Simulation summary

Task: estimate the r²SCAN with HSE06 band edges result for Eu_Sr in Sr3GeO5 (P4/ncc) (Wyckoff site 8f, x = 0.06, y = 0.94, z = 0.25, optimal growth conditions for forming this defect).
Answer: energy of formation for net charge +1 with the electron chemical potential at the VBM -2.24 eV and energy of formation for net charge 0 with the electron chemical potential at the VBM 0.42 eV

Q: What does r²SCAN give for a dilute Sr impurity in Ti3NbN4 (titanium niobium nitride) (Pm-3m) (remark: it replaces Ti; with a chemical potential of -2.86 eV for the replaced atom)?
A: The solution energy E_sol (elemental solute reference) is 1.29 eV.

Task: estimate the r²SCAN result for the (001) surface of Ti4ZnN2 (titanium zinc nitride) (Cmcm) (top layer Ti, then N).
Answer: electron work function 3.64 eV

Q: What does HSE06 give for the (10-14) surface of calcite-type gallium borate (R-3c) (top layer O, then GaBO, from the bulk band edges)?
A: The E_vac − E_VBM is 9.35 eV.

Q: What does r²SCAN give for the (111) surface of Mg2Al4Si5O18 (Cccm) (top layer a half layer of O, then O and Mg, from the bulk band edges)?
A: The CBM depth below vacuum is 2.35 eV.

Task: estimate the r²SCAN result for the (100) surface of Ca2Pd6Ge (calcium palladium germanide) (C2/m) (top layer CaPd2, then Pd).
Answer: change in distance of the outermost Pd atoms from the slab midplane on relaxation -0.04 Å and change in distance of the outermost Ca atoms from the slab midplane on relaxation 0.03 Å

Task: estimate the r²SCAN result for a neutral Ga vacancy in SrGa4O7 (C2/c) (site 8f at 0.12 0.44 0.76, Ga-rich).
Answer: ΔEf without atomic relaxation 10.64 eV and change in total magnetization 1 μB

Q: What does r²SCAN+U give for the (0001) surface of Ba3NiSb2O9 (P63/mmc) (top layer a half layer of Ni, then BaO3, from the bulk band edges)?
A: The CBM depth below vacuum is 1.99 eV.

Task: estimate the HSE06 result for interstitial Li in TiS2 (R-3m).
Answer: (1+/0) level relative to the valence band maximum 0.66 eV and donor ionization energy (1+/0) 0.00 eV

Q: What does r²SCAN give for the (100) surface of V5Si3 (I4/mcm) (ending in V over Si)?
A: The electron work function is 3.56 eV.

Q: What does r²SCAN+U give for neutral Vac_Ca in CaV4O10 (calcium vanadium oxide) (Pmm2) (Ca-rich growth conditions)?
A: The change in total magnetization is 2 μB.

Q: What does r²SCAN with HSE06 band edges give for V_Si in SrMg3SiN4 (I41/a) (optimal growth conditions for forming the defect)?
A: The energy of formation for net charge +4 with the electron chemical potential at the VBM is 1.71 eV, the energy of formation for net charge +3 with the electron chemical potential at the VBM is 1.95 eV, the energy of formation for net charge +2 with the electron chemical potential at the VBM is 3.07 eV, the energy of formation for net charge +1 with the electron chemical potential at the VBM is 4.65 eV, the energy of formation for net charge -1 with the electron chemical potential at the VBM is 8.09 eV and the energy of formation for net charge -2 with the electron chemical potential at the VBM is 9.96 eV.

Q: What does r²SCAN+rVV10 with HSE06 band edges give for N on S's site in SrSbS2F (P-1) (site 2i at 0.16 0.38 0.38)?
A: The (1+/0) level relative to the valence band maximum is 1.15 eV, the donor ionization energy (1+/0) is 0.91 eV, the acceptor ionization energy (0/1−) is 1.16 eV and the (0/1−) level's depth below the conduction band minimum is 0.90 eV.

Task: estimate the r²SCAN result for a self-trapped hole polaron in ordered Cd0.5Zn0.5O (Pna21) (remark: no self-trapped carrier was found).
Answer: polaron stabilization energy 0.00 eV

Q: What does r²SCAN give for the (100) surface of ZrVSi (zirconium vanadium silicide) (P4/nmm) (top layer ZrVSi, then ZrVSi)?
A: The atom-projected moment m of the V atoms closest to the surface is 1.46 μB.

Task: estimate the r²SCAN result for the (110) surface of TmRh3C (thulium rhodium carbide) (Pm-3m) (top layer a half layer of Rh, then TmRhC).
Answer: half the trace of the surface stress tensor (tensile positive) 2.1 N/m